Computed values

Ti7Ir6Pt3N3 in Pm-3m, (111) surface / r2SCAN meta-GGA / specific surface energy: 2.1 J m-2
Li3Ir3In2(102) in P-4m2 / r2SCAN+rVV10 / specific surface energy: 1.5 J m-2
Ta35WN18(110) in P1 / r2SCAN meta-GGA / specific surface energy: 3.0 J m-2
TaNi2Ru(112) in P42/mmc / r2SCAN meta-GGA / specific surface energy: 2.6 J m-2
LiCuSi2B12(100) in Pc / r2SCAN meta-GGA (remark: may be polar) / specific surface energy: 2.0 J m-2
GdBi11O12(SO3)6(010) in P1 / r2SCAN meta-GGA (remark: perhaps lowered by a distortion) / specific surface energy: 0.4 J m-2
Zn8Al8BiAs7S8(001) in Cm / r2SCAN meta-GGA (remark: may be polar) / specific surface energy: 0.8 J m-2
Ta5C4H(001) in I4/m / r2SCAN meta-GGA / specific surface energy: 1.8 J m-2